Simulation summary

Within PBE0-D3(BJ), the gas-phase reaction TaF4(NEt2) → TaF4(NHEt) + C2H4 is found to have an imaginary frequency of the transition state (absolute value) of 1408 1/cm, a d(C-H) of the breaking bond in the transition state of 1.258 Å, a d(N-C) of the breaking bond in the transition state of 2.335 Å and an interatomic distance between nitrogen and hydrogen in the transition state, for the bond that forms of 1.608 Å.
Within PBE0-D3(BJ), the gas-phase reaction Nb(NtBu)(NEt2)3 + NH3 → Nb(NtBu)(NH2)(NEt2)2 + HNEt2 is found to have an imaginary frequency of the transition state (absolute value) of 1270 1/cm, a d(N-H) of the breaking bond in the transition state of 1.280 Å, a d(Nb-N) of the breaking bond in the transition state of 2.316 Å, an interatomic distance between nitrogen and hydrogen in the transition state, for the bond that forms of 1.301 Å and an interatomic distance between niobium and nitrogen in the transition state, for the bond that forms of 2.290 Å.
the gas-phase reaction Sn(NHMe)4 → SnH(NHMe)3 + HN=CH2 was studied in PBE0-D3(BJ), where its imaginary frequency of the transition state (absolute value) equals 793 1/cm, its d(C-H) of the breaking bond in the transition state equals 1.539 Å, its d(Sn-N) of the breaking bond in the transition state equals 2.363 Å and its interatomic distance between tin and hydrogen in the transition state, for the bond that forms equals 1.916 Å.
Within PBE0-D3(BJ), the gas-phase reaction WOF4 + H2 → W(O)HF3 + HF is found to have an imaginary frequency of the transition state (absolute value) of 998 1/cm, a transition-state H-H bond length (bond being broken) of 0.985 Å, a d(W-F) of the breaking bond in the transition state of 2.145 Å, an interatomic distance between fluorine and hydrogen in the transition state, for the bond that forms of 1.223 Å and an interatomic distance between tungsten and hydrogen in the transition state, for the bond that forms of 1.912 Å.
the gas-phase reaction GeCl3(NEtMe) → GeHCl3 + MeN=CHMe was studied in PBE0-D3(BJ), where its imaginary frequency of the transition state (absolute value) equals 893 1/cm, its d(C-H) of the breaking bond in the transition state equals 1.771 Å, its d(Ge-N) of the breaking bond in the transition state equals 1.922 Å and its interatomic distance between germanium and hydrogen in the transition state, for the bond that forms equals 1.723 Å.
Within PBE0-D3(BJ), the gas-phase reaction GaH2(OiPr) → GaH3 + Me2CO is found to have an imaginary frequency of the transition state (absolute value) of 551 1/cm, a d(C-H) of the breaking bond in the transition state of 1.775 Å, a d(Ga-O) of the breaking bond in the transition state of 2.022 Å and an interatomic distance between gallium and hydrogen in the transition state, for the bond that forms of 1.657 Å.
Within PBE0-D3(BJ), the gas-phase reaction InMe2(NiPr2) → InMe2(NHiPr) + propene is found to have an imaginary frequency of the transition state (absolute value) of 966 1/cm, a d(C-H) of the breaking bond in the transition state of 1.696 Å, a d(N-C) of the breaking bond in the transition state of 1.562 Å and an interatomic distance between nitrogen and hydrogen in the transition state, for the bond that forms of 1.143 Å.
Within PBE0-D3(BJ), the gas-phase reaction Hf(MeCp)2Me(OMe) → Hf(MeCp)2HMe + HCHO is found to have an imaginary frequency of the transition state (absolute value) of 149 1/cm, a d(C-H) of the breaking bond in the transition state of 1.782 Å, a d(Hf-O) of the breaking bond in the transition state of 3.100 Å and an interatomic distance between hafnium and hydrogen in the transition state, for the bond that forms of 1.897 Å.
the gas-phase reaction Si(OtBu)4 + H2S → Si(OtBu)3(SH) + tBuOH was studied in ωB97M-V, where its imaginary frequency of the transition state (absolute value) equals 64 1/cm, its d(S-H) of the breaking bond in the transition state equals 1.998 Å, its d(Si-O) of the breaking bond in the transition state equals 1.906 Å, its interatomic distance between oxygen and hydrogen in the transition state, for the bond that forms equals 0.994 Å and its interatomic distance between silicon and sulfur in the transition state, for the bond that forms equals 2.484 Å.
the gas-phase reaction SiCl3N(CH3)2 → CH3NCH2 + SiHCl3 was studied in PBE0-D3(BJ), where its imaginary frequency of the transition state (magnitude) equals 833 1/cm, its C–H distance in the transition state, breaking bond equals 1.828 Å, its Si–N distance in the transition state, breaking bond equals 1.814 Å and its Si-H separation at the saddle point for the nascent bond equals 1.633 Å.
the gas-phase reaction TaCl4(OiPr) → TaCl4(OH) + propene was studied in PBE0-D3(BJ), where its imaginary frequency of the transition state (absolute value) equals 371 1/cm, its d(C-H) of the breaking bond in the transition state equals 1.154 Å, its d(O-C) of the breaking bond in the transition state equals 2.628 Å and its interatomic distance between oxygen and hydrogen in the transition state, for the bond that forms equals 1.838 Å.
the gas-phase reaction cyclo[C(CH2CH3)CH2CH2CH2CH] → cyclo[C(CH2CH3)CHCH2CHCH] + H2 was studied in PBE0-D3(BJ), where its imaginary frequency of the transition state (magnitude) equals 1326 1/cm, its shortest C-H distance in the transition state (breaking bond) equals 1.575 Å, its longest C-H distance in the transition state (breaking bond) equals 1.581 Å and its length of the forming H-H bond at the TS equals 0.958 Å.